DFT results

tetragonal CeMo2Si2C [P4/mmm], (103) surface plane / r2SCAN / surface energy: 1.95 J/m²